Simulation summary

Ti3TaIn2 (space group P4/mmm), (110) surface, 4.6 Å film by GGA-PBEsol => density of states within about 0.2 eV of the Fermi level 1.522 states/eV per atom
PtCu (space group I41/amd), (001) surface, 3.8 Å film by WC => density of states within about 0.2 eV of the Fermi level 1.248 states/eV per atom
La3RuIn (space group P6_3/mmc) by BLYP => density of states within about 0.2 eV of the Fermi level 0.661 states/eV per atom
TiBi2, (101) thin film, thickness ≈ 9 Å, As substituted for the outermost Bi by HSE => density of states within about 0.2 eV of the Fermi level 0.424 states/eV per atom
VW2 (space group I4/mmm), (001) slab, t_film = 13.9 Å by r²SCAN => density of states within about 0.2 eV of the Fermi level 1.038 states/eV per atom
Pt2Ni5Ga2 (space group C2/m), (100) surface, 10.5 Å film by HSE => density of states within about 0.2 eV of the Fermi level 0.603 states/eV per atom
FeCo5Al4 (space group P4/mmm) by GGA-PBEsol => density of states within about 0.2 eV of the Fermi level 0.452 states/eV per atom, spin polarisation near the Fermi level 16.49 %, shear modulus (Hill average) 109.9 GPa, Young's modulus (Hill average) 277.9 GPa, elastic constant C11 298.1 GPa, elastic constant C12 138.0 GPa
ZrIr2Si, (001) film, about 10 Å thick (on the ordered crystal's own axes) by r²SCAN => density of states within about 0.2 eV of the Fermi level 0.596 states/eV per atom
ScNi2Al2 (space group P4/nmm) by HSE12s => density of states within about 0.2 eV of the Fermi level 0.413 states/eV per atom
Cu5In (space group Cmmm), (100) slab, t_film = 3.8 Å by r2SCAN+SOC (remark: doubtful) => density of states within about 0.2 eV of the Fermi level 0.295 states/eV per atom
Ti6Bi2N, (0001) thin film, thickness t ≈ 14 Å (ordered-cell indices), Sc substitution at the outermost Bi sites by GGA-PBEsol => density of states within about 0.2 eV of the Fermi level 1.352 states/eV per atom, spin polarisation near the Fermi level 4.74 %, largest spin moment on one atom 0.359 μB
Hf2CoN2 (space group I4/mmm), (001) slab, t_film = 17.4 Å by rMS-RPBEl => density of states within about 0.2 eV of the Fermi level 0.371 states/eV per atom
Hf2Ti2BiSb (space group I4mm), (100) slab, t_film = 4.0 Å by r2SCAN+SOC => density of states within about 0.2 eV of the Fermi level 1.089 states/eV per atom
Hf3Zr3GaBi2 (space group P-62m), (10-10) slab, t_film = 6.6 Å by HSE => density of states within about 0.2 eV of the Fermi level 0.673 states/eV per atom
TaNbWMo, (110) thin film, thickness ≈ 9 Å, Cu substituted for the outermost Mo by HSE => density of states within about 0.2 eV of the Fermi level 0.587 states/eV per atom
Pt5Ag6, (100) thin film, ≈9-Å-thick layer, film plane {211} in the underlying cubic frame, outermost Pt exchanged for Au by vdW-DF-cx => density of states within about 0.2 eV of the Fermi level 0.416 states/eV per atom